Computed values

We ran r2SCAN meta-GGA on InGaZnO4 (R3m) with Ce on 25% of the In sites (3.1×10²¹ cm⁻³) (crystal with Ga and Zn in separate layers, periodic array of neutral dopants, at the undoped r2SCAN lattice, no spin-orbit coupling) (remark: not checked against measurements; dopant states pin the Fermi level, so the carrier count is an estimate) and found that its shift of the valence band maximum on doping, referenced to the host atomic cores is 0.001 eV, its valence-band-edge spectral weight after doping is 98 %, its cerium character of the valence band edge is 0.3 %, its VBM spin splitting (minority − majority) is 0.001 eV, its doping-induced conduction band edge shift (aligned at the host cores) is 0.301 eV and its unfolded spectral weight of the conduction band minimum is 87 %.
We ran LAK on r2SCAN geometries on GaN (P63mc) with Sn on 6.25% of the Ga sites (2.7×10²¹ cm⁻³) (periodic array of neutral dopants, at the undoped r2SCAN lattice, no spin-orbit coupling) (remark: not checked against measurements) and found that its shift of the valence band maximum on doping, referenced to the host atomic cores is -0.076 eV, its valence-band-edge spectral weight after doping is 96 %, its tin character of the valence band edge is 0.7 %, its doping-induced conduction band edge shift (aligned at the host cores) is -0.343 eV, its unfolded spectral weight of the conduction band minimum is 95 % and its atom-projected weight of Sn at the conduction band edge EC is 7.8 %.
When Si-site-doped SiGe (F-43m) with 8.7×10²⁰ Ga atoms per cm³ (3.7% of that sublattice) (ordered alloy, periodic dopants in charge state q = 0, undoped lattice parameters from r2SCAN, w/o SOC) is calculated with LAK on r2SCAN geometries (remark: not checked against measurements), the shift of the valence band maximum on doping, referenced to the host atomic cores is 0.163 eV, the valence-band-edge spectral weight after doping is 92 %, the gallium character of the valence band edge is 5.6 %, the doping-induced conduction band edge shift (aligned at the host cores) is 0.068 eV, the unfolded spectral weight of the conduction band minimum is 98 % and the atom-projected weight of Ga at the conduction band edge EC is 1.2 %.
When InP (F-43m) with 6.25% of the In atoms replaced by Cd (1.2×10²¹ cm⁻³) (periodic dopant array, charge state q = 0, cell fixed to the undoped r2SCAN+rVV10 lattice, no SOC) is calculated with HSE06 on r2SCAN geometries (remark: not checked against measurements), the shift of the valence band maximum on doping, referenced to the host atomic cores is 0.135 eV, the valence-band-edge spectral weight after doping is 97 %, the cadmium character of the valence band edge is 3.1 %, the doping-induced conduction band edge shift (aligned at the host cores) is 0.102 eV, the unfolded spectral weight of the conduction band minimum is 99 % and the atom-projected weight of Cd at the conduction band edge EC is 1.7 %.
When Si3Ge (space group P-4m2) with 12.5% of the Ge atoms replaced by Ga (1.5×10²¹ cm⁻³) (ordered alloy, periodic dopants in charge state q = 0, undoped lattice parameters from r2SCAN, w/o SOC) is calculated with r2SCAN meta-GGA (remark: not checked against measurements), the shift of the valence band maximum on doping, referenced to the host atomic cores is 0.191 eV, the valence-band-edge spectral weight after doping is 95 %, the gallium character of the valence band edge is 7.3 %, the doping-induced conduction band edge shift (aligned at the host cores) is 0.128 eV, the unfolded spectral weight of the conduction band minimum is 96 % and the atom-projected weight of Ga at the conduction band edge EC is 3.7 %.
When crystalline silicon (Fd-3m) with 3.9×10²⁰ cm⁻³ of antimony impurities occupying 0.781% of the lattice sites (periodic dopants in charge state q = 0, undoped lattice parameters from r2SCAN, w/o SOC) is calculated with HSE06 on r2SCAN geometries (remark: not checked against measurements), the shift of the valence band maximum on doping, referenced to the host atomic cores is -0.020 eV, the valence-band-edge spectral weight after doping is 100 %, the antimony character of the valence band edge is 1.4 %, the doping-induced conduction band edge shift (aligned at the host cores) is -0.044 eV, the unfolded spectral weight of the conduction band minimum is 99 % and the atom-projected weight of Sb at the conduction band edge EC is 2.9 %.
We ran TASK on r2SCAN geometries on Si3Ge (P-4m2) with P on 3.12% of the Ge sites (3.8×10²⁰ cm⁻³) (ordered alloy, periodic array of neutral dopants, at the undoped r2SCAN lattice, no spin-orbit coupling) (remark: not checked against measurements) and found that its shift of the valence band maximum on doping, referenced to the host atomic cores is -0.030 eV, its valence-band-edge spectral weight after doping is 99 %, its phosphorus character of the valence band edge is 0.5 %, its doping-induced conduction band edge shift (aligned at the host cores) is -0.077 eV, its unfolded spectral weight of the conduction band minimum is 96 % and its atom-projected weight of P at the conduction band edge EC is 3.8 %.
We ran r2SCAN meta-GGA on 4H-SiC (P63mc) doped with 3.8×10²⁰ cm⁻³ As (0.781% of the Si sublattice) (ordered neutral k-site dopants, 4 C neighbors, undoped-host lattice (r2SCAN), site sym. 3m, w/o SOC) (remark: not checked against measurements; another form is close in energy, and other methods may prefer it) and found that its shift of the valence band maximum on doping, referenced to the host atomic cores is -0.013 eV, its valence-band-edge spectral weight after doping is 100 %, its arsenic character of the valence band edge is 0.1 %, its doping-induced conduction band edge shift (aligned at the host cores) is -0.034 eV, its unfolded spectral weight of the conduction band minimum is 94 % and its atom-projected weight of As at the conduction band edge EC is 1.9 %.
We ran HSE06 on r2SCAN geometries on GaAs (F-43m) with 6.25% of the Ga atoms replaced by Mg (1.4×10²¹ cm⁻³) (periodic dopants in charge state q = 0, undoped lattice parameters from r2SCAN, w/o SOC) (remark: not checked against measurements) and found that its shift of the valence band maximum on doping, referenced to the host atomic cores is 0.089 eV, its valence-band-edge spectral weight after doping is 98 %, its magnesium character of the valence band edge is 0.7 %, its doping-induced conduction band edge shift (aligned at the host cores) is 0.156 eV, its unfolded spectral weight of the conduction band minimum is 92 % and its atom-projected weight of Mg at the conduction band edge EC is 0.4 %.
When bulk GaN (P63mc) in which oxygen occupies 6.25% of the nitrogen positions (impurity density 2.7×10²¹ cm⁻³) (periodic dopants in charge state q = 0, undoped lattice parameters from r2SCAN, w/o SOC) is calculated with r2SCAN meta-GGA (remark: not checked against measurements), the shift of the valence band maximum on doping, referenced to the host atomic cores is -0.097 eV, the valence-band-edge spectral weight after doping is 90 %, the oxygen character of the valence band edge is 0.7 %, the doping-induced conduction band edge shift (aligned at the host cores) is -0.423 eV, the unfolded spectral weight of the conduction band minimum is 91 % and the atom-projected weight of O at the conduction band edge EC is 5.7 %.
We ran TASK on r2SCAN geometries on GaAs (F-43m) with 6.25% of the Ga atoms replaced by Cd (1.4×10²¹ cm⁻³) (periodic dopants in charge state q = 0, undoped lattice parameters from r2SCAN, w/o SOC) (remark: not checked against measurements) and found that its shift of the valence band maximum on doping, referenced to the host atomic cores is 0.193 eV, its valence-band-edge spectral weight after doping is 92 %, its cadmium character of the valence band edge is 4.4 %, its doping-induced conduction band edge shift (aligned at the host cores) is 0.145 eV, its unfolded spectral weight of the conduction band minimum is 93 % and its atom-projected weight of Cd at the conduction band edge EC is 0.9 %.
When As-site-doped GaAs (F-43m) with 6.9×10²⁰ N atoms per cm³ (3.12% of that sublattice) (periodic dopants in charge state q = 0, undoped lattice parameters from r2SCAN, w/o SOC) is calculated with HSE06 on r2SCAN geometries (remark: not checked against measurements), the shift of the valence band maximum on doping, referenced to the host atomic cores is -0.035 eV, the valence-band-edge spectral weight after doping is 95 %, the nitrogen character of the valence band edge is 1.2 %, the doping-induced conduction band edge shift (aligned at the host cores) is -0.570 eV, the unfolded spectral weight of the conduction band minimum is 58 % and the atom-projected weight of N at the conduction band edge EC is 5.5 %.
We ran HSE06 on r2SCAN geometries on 3C-SiC (F-43m) with Sb on 3.7% of the Si sites (1.8×10²¹ cm⁻³) (periodic array of neutral dopants, at the undoped r2SCAN lattice, no spin-orbit coupling) (remark: not checked against measurements) and found that its shift of the valence band maximum on doping, referenced to the host atomic cores is -0.068 eV, its valence-band-edge spectral weight after doping is 99 %, its antimony character of the valence band edge is 2.1 %, its doping-induced conduction band edge shift (aligned at the host cores) is -0.162 eV, its unfolded spectral weight of the conduction band minimum is 99 % and its atom-projected weight of Sb at the conduction band edge EC is 9.3 %.
When SnO2 (P42/mnm) with H on 1.04% of the O sites (5.7×10²⁰ cm⁻³) (periodic array of neutral dopants, at the undoped r2SCAN lattice, no spin-orbit coupling) is calculated with r2SCAN meta-GGA (remark: not checked against measurements), the shift of the valence band maximum on doping, referenced to the host atomic cores is -0.020 eV, the valence-band-edge spectral weight after doping is 96 %, the hydrogen character of the valence band edge is 0.0 %, the doping-induced conduction band edge shift (aligned at the host cores) is 0.107 eV, the unfolded spectral weight of the conduction band minimum is 96 % and the atom-projected weight of H at the conduction band edge EC is 1.1 %.
We ran HSE06 on r2SCAN geometries on Si3Ge (space group P-4m2) with 4.17% of the Si atoms replaced by Sn (1.5×10²¹ cm⁻³) (ordered alloy, periodic array of neutral dopants, site beside 2 Si and 2 Ge, at the undoped r2SCAN lattice, site symmetry mm2, no spin-orbit coupling) (remark: not checked against measurements; another form is close in energy, and other methods may prefer it) and found that its shift of the valence band maximum on doping, referenced to the host atomic cores is 0.066 eV, its valence-band-edge spectral weight after doping is 96 %, its tin character of the valence band edge is 6.9 %, its doping-induced conduction band edge shift (aligned at the host cores) is -0.008 eV, its unfolded spectral weight of the conduction band minimum is 98 % and its atom-projected weight of Sn at the conduction band edge EC is 3.2 %.
When As-site-doped InAs (F-43m) with 6.6×10²⁰ C atoms per cm³ (3.7% of that sublattice) (periodic dopant array, charge state q = 0, cell fixed to the undoped r2SCAN+rVV10 lattice, no SOC) is calculated with HSE06 on r2SCAN geometries (remark: not checked against measurements), the shift of the valence band maximum on doping, referenced to the host atomic cores is 0.054 eV, the valence-band-edge spectral weight after doping is 98 %, the carbon character of the valence band edge is 2.1 %, the doping-induced conduction band edge shift (aligned at the host cores) is -0.081 eV, the unfolded spectral weight of the conduction band minimum is 96 % and the atom-projected weight of C at the conduction band edge EC is 3.0 %.
We ran TASK on r2SCAN geometries on crystalline germanium (Fd-3m) with 3.4×10²⁰ cm⁻³ of aluminum impurities occupying 0.781% of the lattice sites (neutral dopants in a periodic supercell, undoped r2SCAN lattice parameters, without SOC, CBM taken at L) (remark: not checked against measurements) and found that its shift of the valence band maximum on doping, referenced to the host atomic cores is 0.045 eV, its valence-band-edge spectral weight after doping is 98 %, its aluminum character of the valence band edge is 0.7 %, its doping-induced conduction band edge shift (aligned at the host cores) is 0.031 eV, its unfolded spectral weight of the conduction band minimum is 98 % and its atom-projected weight of Al at the conduction band edge EC is 0.2 %.
When rhombohedral InGaZnO4 (R3m) with Al substituting for 11.1% of the Zn (1.4×10²¹ dopants per cm³) (Ga and Zn on separate crystal planes, periodically arranged neutral dopants, cell fixed to the undoped r2SCAN one, spin-orbit interaction omitted) is calculated with TASK on r2SCAN geometries (remark: not checked against measurements), the shift of the valence band maximum on doping, referenced to the host atomic cores is -0.154 eV, the valence-band-edge spectral weight after doping is 78 %, the aluminum character of the valence band edge is 0.1 %, the doping-induced conduction band edge shift (aligned at the host cores) is -0.082 eV, the unfolded spectral weight of the conduction band minimum is 100 % and the atom-projected weight of Al at the conduction band edge EC is 0.6 %.
When rhombohedral InGaZnO4 (R3m) with Tl substituting for 25% of the In (3.1×10²¹ dopants per cm³) (Ga and Zn on separate crystal planes, periodically arranged neutral dopants, cell fixed to the undoped r2SCAN one, spin-orbit interaction omitted) is calculated with LAK on r2SCAN geometries (remark: not checked against measurements), the shift of the valence band maximum on doping, referenced to the host atomic cores is 0.007 eV, the valence-band-edge spectral weight after doping is 99 %, the thallium character of the valence band edge is 0.4 %, the doping-induced conduction band edge shift (aligned at the host cores) is -0.277 eV, the unfolded spectral weight of the conduction band minimum is 95 % and the atom-projected weight of Tl at the conduction band edge EC is 16 %.
We ran TASK on r2SCAN geometries on β-Ga2O3 (C2/m) with Nb on 8.33% of the Ga sites (3.2×10²¹ cm⁻³) (periodic array of neutral dopants, site beside 6 O, at the undoped r2SCAN lattice, site symmetry m, no spin-orbit coupling) (remark: not checked against measurements; dopant states pin the Fermi level, so the carrier count is an estimate) and found that its shift of the valence band maximum on doping, referenced to the host atomic cores is -0.083 eV, its valence-band-edge spectral weight after doping is 96 %, its niobium character of the valence band edge is 0.2 %, its VBM spin splitting (minority − majority) is 0.005 eV, its doping-induced conduction band edge shift (aligned at the host cores) is 0.236 eV and its unfolded spectral weight of the conduction band minimum is 85 %.
We ran LAK on r2SCAN geometries on crystalline germanium (Fd-3m) with 8.1×10²⁰ cm⁻³ of boron impurities occupying 1.85% of the lattice sites (neutral dopants in a periodic supercell, undoped r2SCAN lattice parameters, without SOC, CBM taken at L) (remark: not checked against measurements) and found that its shift of the valence band maximum on doping, referenced to the host atomic cores is 0.064 eV, its valence-band-edge spectral weight after doping is 99 %, its boron character of the valence band edge is 1.4 %, its doping-induced conduction band edge shift (aligned at the host cores) is 0.026 eV, its unfolded spectral weight of the conduction band minimum is 99 % and its atom-projected weight of B at the conduction band edge EC is 1.6 %.
We ran LAK on r2SCAN geometries on zinc-doped P6₃mc GaN with 2.08% substitution on the gallium sublattice (9.2×10²⁰ dopant atoms/cm³) (periodic dopants in charge state q = 0, undoped lattice parameters from r2SCAN, w/o SOC) (remark: not checked against measurements) and found that its shift of the valence band maximum on doping, referenced to the host atomic cores is 0.114 eV, its valence-band-edge spectral weight after doping is 87 %, its zinc character of the valence band edge is 4.6 %, its doping-induced conduction band edge shift (aligned at the host cores) is 0.053 eV, its unfolded spectral weight of the conduction band minimum is 100 % and its atom-projected weight of Zn at the conduction band edge EC is 0.5 %.
When crystalline silicon (Fd-3m) with 7.7×10²⁰ cm⁻³ of aluminum impurities occupying 1.56% of the lattice sites (periodic dopants in charge state q = 0, undoped lattice parameters from r2SCAN, w/o SOC) is calculated with r2SCAN meta-GGA (remark: not checked against measurements), the shift of the valence band maximum on doping, referenced to the host atomic cores is 0.122 eV, the valence-band-edge spectral weight after doping is 94 %, the aluminum character of the valence band edge is 3.2 %, the doping-induced conduction band edge shift (aligned at the host cores) is 0.054 eV, the unfolded spectral weight of the conduction band minimum is 99 % and the atom-projected weight of Al at the conduction band edge EC is 0.9 %.
When GaN (P63mc) with S on 2.78% of the N sites (1.2×10²¹ cm⁻³) (periodic array of neutral dopants, at the undoped r2SCAN lattice, no spin-orbit coupling) is calculated with r2SCAN meta-GGA (remark: not checked against measurements), the shift of the valence band maximum on doping, referenced to the host atomic cores is -0.040 eV, the valence-band-edge spectral weight after doping is 98 %, the sulfur character of the valence band edge is 1.5 %, the doping-induced conduction band edge shift (aligned at the host cores) is -0.015 eV, the unfolded spectral weight of the conduction band minimum is 98 % and the atom-projected weight of S at the conduction band edge EC is 0.9 %.
We ran TASK on r2SCAN geometries on 3C-SiC (F-43m) containing 1.8×10²¹ cm⁻³ of substitutional As_C (3.7% of the C sublattice) (periodic dopants in charge state q = 0, undoped lattice parameters from r2SCAN, w/o SOC) (remark: not checked against measurements) and found that its shift of the valence band maximum on doping, referenced to the host atomic cores is 0.128 eV, its valence-band-edge spectral weight after doping is 82 %, its arsenic character of the valence band edge is 13 %, its doping-induced conduction band edge shift (aligned at the host cores) is -0.186 eV, its unfolded spectral weight of the conduction band minimum is 97 % and its atom-projected weight of As at the conduction band edge EC is 3.0 %.
We ran r2SCAN meta-GGA on crystalline silicon (Fd-3m) with 3.9×10²⁰ cm⁻³ of bismuth impurities occupying 0.781% of the lattice sites (periodic dopants in charge state q = 0, undoped lattice parameters from r2SCAN, w/o SOC) (remark: not checked against measurements) and found that its shift of the valence band maximum on doping, referenced to the host atomic cores is -0.014 eV, its valence-band-edge spectral weight after doping is 99 %, its bismuth character of the valence band edge is 1.5 %, its doping-induced conduction band edge shift (aligned at the host cores) is -0.045 eV, its unfolded spectral weight of the conduction band minimum is 95 % and its atom-projected weight of Bi at the conduction band edge EC is 3.3 %.
We ran r2SCAN meta-GGA on crystalline silicon (Fd-3m) with 9.2×10²⁰ cm⁻³ of nitrogen impurities occupying 1.85% of the lattice sites (non-SOC calculation, ordered array of charge-neutral dopants, undoped r2SCAN cell parameters, dopant point group 3m) (remark: not checked against measurements; another form is close in energy, and other methods may prefer it) and found that its shift of the valence band maximum on doping, referenced to the host atomic cores is -0.037 eV, its valence-band-edge spectral weight after doping is 79 %, its nitrogen character of the valence band edge is 2.4 %, its VBM spin splitting (minority − majority) is -0.007 eV, its doping-induced conduction band edge shift (aligned at the host cores) is 0.005 eV and its unfolded spectral weight of the conduction band minimum is 73 %.
We ran LAK on r2SCAN geometries on rhombohedral InGaZnO4 (R3m) with W substituting for 25% of the Ga (3.1×10²¹ dopants per cm³) (crystalline, separate Ga and Zn layers, periodic dopants (q = 0, site sym. m), undoped r2SCAN cell, w/o SOC) (remark: not checked against measurements; another form is close in energy, and other methods may prefer it; its carriers are neither clearly free nor bound) and found that its shift of the valence band maximum on doping, referenced to the host atomic cores is -0.097 eV, its valence-band-edge spectral weight after doping is 92 %, its tungsten character of the valence band edge is 1.1 % and its VBM spin splitting (minority − majority) is 0.056 eV.
When In-site-doped InAs (F-43m) with 6.6×10²⁰ Zn atoms per cm³ (3.7% of that sublattice) (periodic dopant array, charge state q = 0, cell fixed to the undoped r2SCAN+rVV10 lattice, no SOC) is calculated with TASK on r2SCAN geometries (remark: not checked against measurements), the shift of the valence band maximum on doping, referenced to the host atomic cores is 0.063 eV, the valence-band-edge spectral weight after doping is 99 %, the zinc character of the valence band edge is 1.6 %, the doping-induced conduction band edge shift (aligned at the host cores) is 0.065 eV, the unfolded spectral weight of the conduction band minimum is 99 % and the atom-projected weight of Zn at the conduction band edge EC is 1.4 %.
We ran HSE06 on r2SCAN geometries on ZnO (P63mc) with Sb on 6.25% of the Zn sites (2.6×10²¹ cm⁻³) (periodic array of neutral dopants, at the undoped r2SCAN lattice, site symmetry 1, no spin-orbit coupling) (remark: not checked against measurements; another form is close in energy, and other methods may prefer it; its carriers are neither clearly free nor bound) and found that its shift of the valence band maximum on doping, referenced to the host atomic cores is -0.027 eV, its valence-band-edge spectral weight after doping is 69 % and its antimony character of the valence band edge is 1.0 %.
We ran r2SCAN meta-GGA on In2O3 (Ia-3) with Cl on 4.17% of the O sites (1.9×10²¹ cm⁻³) (periodic array of neutral dopants, at the undoped r2SCAN lattice, no spin-orbit coupling) (remark: not checked against measurements) and found that its shift of the valence band maximum on doping, referenced to the host atomic cores is -0.061 eV, its valence-band-edge spectral weight after doping is 94 %, its chlorine character of the valence band edge is 1.6 %, its doping-induced conduction band edge shift (aligned at the host cores) is -0.023 eV, its unfolded spectral weight of the conduction band minimum is 97 % and its atom-projected weight of Cl at the conduction band edge EC is 1.6 %.
We ran HSE06 on r2SCAN geometries on rhombohedral InGaZnO4 (R3m) with Al substituting for 25% of the Ga (3.1×10²¹ dopants per cm³) (Ga and Zn on separate crystal planes, periodically arranged neutral dopants, cell fixed to the undoped r2SCAN one, spin-orbit interaction omitted) (remark: not checked against measurements) and found that its shift of the valence band maximum on doping, referenced to the host atomic cores is -0.007 eV, its valence-band-edge spectral weight after doping is 99 %, its aluminum character of the valence band edge is 0.1 %, its doping-induced conduction band edge shift (aligned at the host cores) is 0.118 eV, its unfolded spectral weight of the conduction band minimum is 99 % and its atom-projected weight of Al at the conduction band edge EC is 2.4 %.